Compound & Space group & Functional & Lowest q = 0 optical phonon wavenumber at the r2SCAN+U level (negative for an unstable mode) [cm⁻¹] & ω_max(Γ) (r2SCAN+U, no LO-TO splitting) [cm⁻¹] & Minimum phonon frequency over cell-doubling q-points calculated with r2SCAN+U (negative values indicate imaginary modes) [cm⁻¹] & Lowest phonon frequency ω_min in r2SCAN+U (negative if imaginary, otherwise set to 0) [cm⁻¹] & Maximum phonon frequency (r2SCAN+U) [cm⁻¹] & Mean phonon wavenumber at the r²SCAN+U level [cm⁻¹] \\
\hline
AlWO4 & C2/m, no. 12 & r2SCAN+U, harmonic & 158 & 895 & 81 & 0 & 912 & 445 \\